{"compound": "CsRb2Ho(PO4)2", "space_group": "P-3m1", "system": "(0001) surface", "method": "r2SCAN", "remark": "4f levels left out", "VBM depth below vacuum [eV]": 5.07}
{"compound": "CaY2Se2S2", "space_group": "P2/m", "system": "(111) surface", "method": "r2SCAN+rVV10", "VBM depth below vacuum [eV]": 5.52}
{"compound": "rock-salt MnO", "space_group": "Fm-3m", "system": "(100) surface", "method": "r2SCAN+U", "VBM depth below vacuum [eV]": 4.28}
{"compound": "SrCuTeF(1 0 2) slab", "space_group": "P4/nmm", "method": "r2SCAN+rVV10", "VBM depth below vacuum [eV]": 3.54}
{"compound": "Li2(OH)I(1 0 1) slab", "space_group": "Pnma", "method": "r2SCAN+rVV10", "VBM depth below vacuum [eV]": 6.47}
{"compound": "ullmannite-type IrSbS(1 0 0) slab", "method": "r2SCAN", "VBM depth below vacuum [eV]": 5.10}
{"compound": "CaCu2O4(2 1 1) slab", "space_group": "I41/a", "method": "r2SCAN", "VBM depth below vacuum [eV]": 5.61}
{"compound": "CaLaMgTaO6", "space_group": "Pc", "system": "(010) surface", "method": "r2SCAN", "VBM depth below vacuum [eV]": 6.38}
{"compound": "Cu2CdSiS4(0 1 0) slab", "space_group": "Pmn21", "method": "r2SCAN+rVV10", "VBM depth below vacuum [eV]": 5.32}
{"compound": "orpiment (As2S3)", "system": "(0 1 0) facet", "method": "r2SCAN+rVV10", "VBM depth below vacuum [eV]": 6.03}
{"compound": "2H-AlN(10-10) slab", "method": "r2SCAN", "VBM depth below vacuum [eV]": 5.79, "experiment": "AlN (P63mc): ionisation energy = 9.5 eV (air-exposed epitaxial film, unchanged after sputter and anneal, synchrotron ARUPS)"}
{"compound": "Mg4TeSe2S", "space_group": "I-42m", "system": "(102) surface", "method": "r2SCAN", "VBM depth below vacuum [eV]": 6.15}
{"compound": "IrTaO4(1 0 0) slab", "space_group": "I41md", "method": "r2SCAN", "VBM depth below vacuum [eV]": 5.79}
{"compound": "manganotapiolite (MnTa2O6)", "system": "(1 1 0) facet", "method": "r2SCAN+U", "VBM depth below vacuum [eV]": 6.53}
{"compound": "LaPO4", "space_group": "P21/c", "system": "(011) surface", "method": "r2SCAN", "VBM depth below vacuum [eV]": 7.21}
{"compound": "Ba2AgTeO6", "space_group": "I4/m", "system": "(112) surface", "method": "r2SCAN", "VBM depth below vacuum [eV]": 6.15}